## α-silicon nitride, point defect Ta_i
r²SCAN results
nearest-neighbor Ta-N distance (charge state -3): 2.09 Å